Computed values

compound; symmetry; case; method; remark; result; lab value
CaO12Sn3Ti4; R-3; -; r2SCAN meta-GGA; -; volume 15.4 Å³ per atom; -
Pb2ZrO6; Pbcn; -; HSE06 hybrid DFT; -; calculated least direct gap 2.16 eV; -
HfO5Sc2; P-1; (-112) face, against: GaAs; r2SCAN meta-GGA; -; "semilocal ionisation energy 6.80 eV; semilocal electron affinity 2.33 eV"; -
Ba3Pu2O7; Cmc21; -; r2SCAN+rVV10; -; volume 17.7 Å³ per atom; -
CdRh8Sb8Zn7; Immm; -; r2SCAN+rVV10; -; calculated band gap 0.00 eV; -
NiSn; P63/mmc; -; r2SCAN meta-GGA; -; "shear modulus 55 GPa; Young's modulus 143 GPa"; -
GaN5Sc5; P4/mmm; -; r2SCAN meta-GGA; -; magnetic moment 0.00 μB per atom; -
Pb4PdPt3; P2_1/m; (102) face; RPBE; -; "adsorption energy of H by RPBE -0.10 eV; adsorption energy of S by RPBE -0.62 eV; adsorption energy of H less that of S by RPBE 0.52 eV"; -
Cs8Fe8O48Si15Sn; P1; -; r2SCAN+U; -; "calculated least direct gap 3.36 eV; calculated band gap with spin-orbit coupling 3.29 eV"; -
orthorhombic CaMoO3; -; (110) face; r2SCAN meta-GGA; perhaps lowered by a distortion; surface energy 1.45 J/m²; -
MoO3; R3c; -; r2SCAN+U; -; "density 4.45 g/cm³; energy above competing phases 14 meV/atom"; MoO3 (orthorhombic, Pnma): density 4.692 g/cm³
Au2Ta2W3; I4/mmm; -; DFT (PBEsol); -; volume 16.5 Å³ per atom; -
DyInRh; P-62m; -; r2SCAN meta-GGA; 4f moments left out; magnetic moment 0.00 μB per atom; -
Ca12Hf5GeO24; P2/m; -; r2SCAN meta-GGA; -; "shear modulus 76 GPa; Young's modulus 192 GPa"; -
Ge5KRu2; I4/mcm; -; r2SCAN meta-GGA; -; "density 5.51 g/cm³; energy above competing phases 298 meV/atom; cohesive energy 4.08 eV/atom; states at Fermi level 0.65 per eV per atom"; -
AlIn3O6; R-3; (21-31) face; r2SCAN meta-GGA; may be polar; surface energy 1.32 J/m²; -